DFT results

Q: What does DFT (LDA) give for Na2TaNbO6 (Amm2, No. 38)?
A: The m_e* is 2.03 m_e.